Simulation summary

Task: estimate the r2SCAN result for the (010) surface plane of As2 In4 N1 P1 [Cm] (slab thickness = 4.1 Å) (remark: doubtful: it includes the strain energy of another functional's geometry).
Answer: surface energy 0.47 J/m2

Q: What does PBEsol give for the (110) surface plane of Ca3 Cd1 O4 [P4/mmm] (slab thickness = 4.8 Å)?
A: The surface energy is 0.69 J/m2.

Q: What does PBE+U give for the (11-20) surface of 2H-CuGaO2 [P63/mmc] (7.4 Å film) (remark: doubtful: it includes the strain energy of another functional's geometry)?
A: The surface energy is 1.01 J/m2.

Q: What does r2SCAN give for the (110) surface plane of Pb1 Sn1 Te2 [P4/mmm] (slab thickness = 9.6 Å)?
A: The surface energy is 0.25 J/m2.

Q: What does PBE give for the (10-10) surface of PdNiSi [P-62m] (21.2 Å film)?
A: The surface energy is 1.71 J/m2.

Q: What does PBE give for the (010) surface of Pb5SSe4 [Immm] (6.2 Å film)?
A: The surface energy is 0.11 J/m2.

Task: estimate the SevenNet-0 (machine-learned potential) result for the (100) surface of TaNbN2 [Imm2] (8.7 Å film).
Answer: surface energy 2.38 J/m2

Task: estimate the PET-OMat-S (machine-learned potential) result for the (001) surface plane of Si1 Yb1 [Cmcm] (slab thickness = 7.7 Å).
Answer: surface energy 1.25 J/m2

Task: estimate the PET-OMat-S (machine-learned potential) result for the (001) surface plane of Ba2 Cu1 O3 [Immm] (slab thickness = 6.5 Å).
Answer: surface energy 0.37 J/m2

Task: estimate the r2SCAN result for the (11-20) surface plane of Al1 As1 Ga1 Sb1 [P3m1] (slab thickness = 6.3 Å) (remark: doubtful: it includes the strain energy of another functional's geometry).
Answer: surface energy 0.57 J/m2

Q: What does PET-OMAD-S (machine-learned potential) give for the (11-20) surface plane of Mg2 S1 Te2 Zn1 [P3m1] (slab thickness = 4.3 Å)?
A: The surface energy is 0.17 J/m2.

Q: What does MEAM (force field) give for the (100) surface of CoNi3 [I4/mmm] (5.2 Å film)?
A: The surface energy is 1.94 J/m2.

Task: estimate the PBEsol result for the (11-20) surface plane of Cd1 S1 Se1 Zn1 [R3m] (slab thickness = 6.1 Å).
Answer: surface energy 0.45 J/m2

Task: estimate the PBEsol result for the (010) surface of IrPdGe2 [Pmc21] (12.4 Å film).
Answer: surface energy 1.70 J/m2

Task: estimate the r2SCAN result for the (010) surface plane of Al2 Ga1 P3 [Imm2] (slab thickness = 17.5 Å) (remark: doubtful: it includes the strain energy of another functional's geometry).
Answer: surface energy 1.08 J/m2

Task: estimate the r2SCAN result for the (11-20) surface of Cu4Al3 [R-3m] (4.0 Å film) (remark: doubtful: it includes the strain energy of another functional's geometry).
Answer: surface energy 1.36 J/m2